tricopper antimonide (Cu$_{3}$Sb) (P6$_{3}$/mmc) by r2SCAN → interband imaginary permittivity ε″ at 0.5 eV 53, interband imaginary permittivity ε″ at 0.75 eV 60, interband imaginary permittivity ε″ at 1 eV 51, interband imaginary permittivity ε″ at 1.25 eV 42, interband imaginary permittivity ε″ at 1.5 eV 43, interband imaginary permittivity ε″ at 2 eV 23
Nb2Pt9Zn (P4/mmm) by r2SCAN → shortest Nb–Pt distance 2.71 Å, shortest Pt–Pt distance 2.78 Å, shortest Pt–Zn distance 2.80 Å
Bi(SO4)F (C2/m) by r2SCAN shifted to the HSE06 gap → optical absorption edge at 1 μm⁻¹ (direct transitions only) 5.70 eV, calculated onset energy in excess of the band gap E$_{g}$ 0.03 eV, optical absorption edge at 10 μm⁻¹ (direct transitions only) 6.16 eV, optical absorption coefficient for vertical transitions at a wavelength of 589 nm 0.00 per μm, ideal PCE at 0.5 μm absorber thickness (direct transitions only) 0.0 %
Ga$_{3}$Ir$_{2}$Ni (P4/mmm) by r2SCAN → ratio of absorption cross-section to particle volume for a small sphere suspended in water at wavelengths of 400 to 700 nm 18 μm²/μm³, ratio of absorption cross-section to particle volume for a small sphere suspended in water at wavelengths of 700 to 1350 nm 5.5 μm²/μm³